Computed values

[PBEsol+SOC] CdCu2Nd2 in Cmmm: near-Fermi-level density of states (DOS, window half-width ≈ 0.2 eV) = 2.573 states/eV per atom, largest local magnetic moment (spin contribution) = 3.127 Bohr magnetons, largest magnitude of the atomic orbital moment μL = 2.213 Bohr magnetons
[GGA-PBEsol] ZnPdSm(10-10) slab in P-62m, 6.2 Å thick film: γ_surf = 1.15 J/m^2